First-principles data

| Compound | Symmetry | Case | Theory | Mean atomic volume [Å3/atom] |
|---|---|---|---|---|
| Cu2InGaS4 | I-4 | +0.75% uniaxial strain along [110] | HSE06 | 20.3 |